Simulation summary

Calculations on Cd2GeSiP4 in I-4 with HSE06 yield a calculated band gap of 2.1 eV. With PBE, we obtain for HfMoSi in Pnma (non-spin-polarized) a bulk modulus of 187 GPa. With r2SCAN, we obtain for Be4Ti4N7 in P-3m1 a density of 4.27 g/cm³, a cohesive energy of 5.99 eV/atom and a states at Fermi level of 0.239 per eV per atom. With HSE06, we obtain for Sr2NbMoO6 in P-1 an energy of formation of -2.7 eV/atom. With r2SCAN+rVV10, we obtain for Ba2Pd4GaSn in P-3m1 an energy of formation of -0.7 eV/atom. With r2SCAN, we obtain for Rb2HfF6 in P-3m1 an electronic permittivity by r2SCAN of 2.13. Calculations on NaPr2RuO6 in P21/c with r2SCAN yield a largest altermagnetic splitting of 0.13 eV, a mean altermagnetic splitting of 0.021 eV and a lead of the best altermagnetic order over the best other of 0.3 meV per magnetic atom. With r2SCAN+U, we obtain for FeSc2GaO6 in P-6m2 an energy of formation of -2.9 eV/atom. Calculations on Cs2TlCoF6 in Fm-3m with r2SCAN+U yield a largest atomic moment of 3.13 μB, a magnetisation of 0.00 T and a lead of parallel spins over the best other order of -9 meV per magnetic atom. With r2SCAN, we obtain for petedunnite (CaZnSi2O6) in C2/c an electronic permittivity by r2SCAN of 3.06. Calculations on calcite-type AlBO3 in R-3c with r2SCAN yield a net moment of 0.0 μB/atom. Calculations on SrLaCuFeO5 in P4mm with r2SCAN+U yield a density of 5.98 g/cm³ and an energy above competing phases of 39 meV/atom. With r2SCAN+U+rVV10, we obtain for Mn4SiO4(TeO3)Br2 in P2_1/m a largest atomic moment of 4.24 μB, a magnetisation of 0.00 T and a lead of parallel spins over the best other order of -20 meV per magnetic atom. Calculations on Bi2O2S in Pnnm with r2SCAN+D4 yield an energy of formation of -1.1 eV/atom. Calculations on SrYAgSe3 in Cmcm with HSEsol yield a net moment of 0.0 μB/atom. Calculations on V2H2O in C2/m with r2SCAN yield a volume of 10 Å³/atom. With PBE, we obtain for K2Sc2SnS6 in P-31m a volume of 26 Å³/atom. With r2SCAN+rVV10, we obtain for MgZn2MnTe4 in I-42m an energy of formation of -0.6 eV/atom. With PBE, we obtain for K2AgMnCl6 in P2_1/c a largest atomic moment of 3.54 μB, a magnetisation of 0.17 T and a lead of parallel spins over the best other order of 6 meV per magnetic atom. Calculations on Al3B2P5O20 in P1 with DD-r2SCANH yield a calculated band gap of 11.1 eV. Calculations on Re3P in I-42m with PBE yield a bulk modulus of 281 GPa. With r2SCAN, we obtain for ZrCoAs in R3m a net moment of 0.0 μB/atom. Calculations on KTaO2 in P6_3/mmc with HSE06 yield a volume of 12 Å³/atom. With r2SCAN, we obtain for Pd4Sn7Bi in P-43m a calculated band gap of 0.0 eV. Calculations on tetragonal TlSe with HSE06 yield a calculated band gap of 0.7 eV. Experimentally, it has a band gap of 0.74 eV (298 K). Calculations on YBiF6 in P-6 with DD-r2SCANH with spin-orbit coupling yield an excess of the least direct gap over the band gap by DD-r2SCANH of 0.44 eV. With r2SCAN, we obtain for NaLuHg2F6 in Cmcm a volume of 16 Å³/atom. With r2SCAN+rVV10, we obtain for SrGa2Se4 in Cccm a density of 4.85 g/cm³, an energy above competing phases of 5 meV/atom and a cohesive energy of 3.92 eV/atom. With r2SCAN, we obtain for Si2O3F2 in I213 a calculated band gap of 7.3 eV. With PBE, we obtain for NaRhO2 in R-3m a net moment of 0.0 μB/atom. Calculations on PtH in P6_3/mmc with r2SCAN yield a density of H s states at the Fermi level of 0.029 per eV per atom of any kind. Calculations on BiPd3O4 in Pm-3n with r2SCAN+rVV10 yield an energy of formation of -0.7 eV/atom.